Calculated properties

Compound & Space group & System & Theory & Remark & Result \\
\hline
tetra-auricupride (CuAu) & - & J ⟂ [010] within the (100) surface plane, single crystal, Fuchs-Sondheimer-type diffuse surfaces with p = 0 & RPBE + a Boltzmann size-effect model & not checked against measurements; its bulk resistivity comes from a calculation that missed its lab check; the lattice has imaginary phonons at 295 K in one or more functionals & line resistivity at 295 K (5 nm CD, aspect ratio 1) 24.6 μΩ cm; line resistivity at 295 K (10 nm CD, aspect ratio 1) 14.0 μΩ cm; line resistivity at 295 K (20 nm CD, aspect ratio 1) 8.69 μΩ cm \\
Heusler Ni2ScAl & - & (111)-oriented single crystal, current direction [10-1], completely diffuse boundary scattering at the surfaces & r²SCAN + a Boltzmann size-effect model & not checked against measurements; its bulk resistivity comes from a calculation that missed its lab check & line resistivity at 295 K (5 nm CD, aspect ratio 1) 36.0 μΩ cm; line resistivity at 295 K (10 nm CD, aspect ratio 1) 24.3 μΩ cm; line resistivity at 295 K (20 nm CD, aspect ratio 1) 18.7 μΩ cm \\
CaZn5 & P6/mmm, No. 191 & J ⟂ [11-20] within the (0001) surface plane, single crystal, Fuchs-Sondheimer-type diffuse surfaces with p = 0 & r²SCAN + a Boltzmann size-effect model & not checked against measurements; its bulk resistivity comes from a calculation that missed its lab check & line resistivity at 295 K (5 nm CD, aspect ratio 1) 37.7 μΩ cm; line resistivity at 295 K (10 nm CD, aspect ratio 1) 25.4 μΩ cm; line resistivity at 295 K (20 nm CD, aspect ratio 1) 19.4 μΩ cm \\
YAu2 & I4/mmm, No. 139 & Fuchs–Sondheimer p = 0, no grain-boundary scattering, averaged over orientations & r²SCAN + spin-orbit coupling + a Boltzmann size-effect model & not checked against measurements; its bulk resistivity comes from a calculation that missed its lab check & line resistivity at 295 K (5 nm CD, aspect ratio 1) 45.1 μΩ cm; line resistivity at 295 K (10 nm CD, aspect ratio 1) 28.7 μΩ cm; line resistivity at 295 K (20 nm CD, aspect ratio 1) 20.4 μΩ cm; line resistivity at 295 K (50 nm CD, aspect ratio 1) 15.5 μΩ cm \\